First-principles data

crystal & symmetry & case & functional & lowest optical phonon frequency at Γ (imaginary shown as negative) [1/cm] \\
\hline
H$_{8}$Si & I$\bar{4}$m2, #119 & at a pressure of 2 GPa & r2SCAN+D3(BJ) & 61.19 \\